Simulation summary

| formula | system | theory | remark | ²H NMR quadrupolar coupling parameter C_Q [MHz] | quadrupolar asymmetry |
|---|---|---|---|---|---|
| amorphous InGaZnO4 | H atom (of a hydroxyl; nearest O at 0.969 and 2.47 Å; its O has Zn at 2.08 Å (which has 4 O), In at 2.22 Å (6 O), Zn at 2.26 Å (5 O)) at interstitial H (charge -1; as a hydroxyl; nearest metals Zn at 2.4 Å, Zn at 2.5 Å, In at 2.6 Å, Zn at 3.0 Å and Ga at 3.4 Å) | r2SCAN | such values missed their lab check, which had only other elements; a learned potential made the glass; metals trap two of the electrons, and in HSE06 such forms are almost never as stable as charge +1 | 0.296 | 0.04 |